gaseous SiF2⁺, doublet, cation of: silicon difluoride / ωB97X-D3(BJ) / ω_1 (harmonic, 3 modes in ascending order): 292 1/cm / ω_2 (harmonic, 3 modes in ascending order): 938 1/cm / ω_3 (harmonic, 3 modes in ascending order): 1125 1/cm
gaseous SiMe2Et, name: ethyldimethylsilicon / binary-encounter-Bethe (BEB) theory on Hartree-Fock orbitals with an ωB97M-V threshold (remark: not checked against measurements) / ⟨σ$_{ion}$ v⟩ for Maxwellian electrons at kT_e = 2 eV: 7.7e-16 m³/s / ⟨σ$_{ion}$ v⟩ for Maxwellian electrons at kT_e = 3 eV: 4.3e-15 m³/s / ⟨σ$_{ion}$ v⟩ for Maxwellian electrons at kT_e = 5 eV: 2.3e-14 m³/s / ⟨σ$_{ion}$ v⟩ for Maxwellian electrons at kT_e = 10 eV: 1.1e-13 m³/s